Simulation summary

Calculations on YRb$_{3}$Br$_{6}$ (space group R-3) with GGA-PBEsol (remark: doubtful) yield a directional harmonic mean hole mass ⟨1/m$_{h}$*⟩⁻¹ of 4.532 m₀.
With GGA-PBEsol, we obtain for Au$_{5}$Y (space group P6/mmm) (at the lattice parameters of YZn$_{5}$) a c-axis resistivity–mean free path product of 8.038 10⁻¹⁶ Ω m².
Calculations on CuHg2GaTe2S2 (space group C2) with LDA (remark: doubtful: it includes the strain energy of another functional's geometry) yield a formation enthalpy of -0.30 eV per atom.
Experiment gives MgO (Fm-3m) an electron mobility of 10 cm²/(V s) (rocksalt, 300 K, Hall mobility). Calculations on magnesium oxide (MgO) with PBEsol on HSE06 bands with spin–orbit coupling yield a 300 K electron mobility averaged over x, y and z of 320.2 cm² V⁻¹ s⁻¹, an electron mobility along the stress direction at 300 K of 320.2 cm² V⁻¹ s⁻¹ and a mean electron mobility transverse to the applied stress at 300 K of 320.2 cm² V⁻¹ s⁻¹.
With GW (G0W0@r²SCAN), we obtain for BiAuNaCs (space group Ama2) a calculated band gap of 1.00 eV.
Calculations on K$_{2}$H$_{2}$S (space group C2/c) with PBEsol+SOC yield a VRH shear modulus G of 8.99 GPa, a VRH Young's modulus of 23.48 GPa, a Poisson's ratio (Voigt–Reuss–Hill average) of 0.306, a polycrystalline P-wave velocity of 4.143 km s⁻¹ and a speed of sound (shear waves, polycrystal) of 2.189 km s⁻¹.
With DD-r²SCANH, we obtain for AlCd$_{2}$LiO$_{4}$ (space group I-42m) a calculated smallest valence-to-conduction band gap at the same k-point of 4.138 eV.
With r²SCAN, we obtain for SnCdPAs (space group I2$_{1}$2$_{1}$2$_{1}$) ((100) in-plane biaxial strain of -1%) a calculated band gap of 0.37 eV.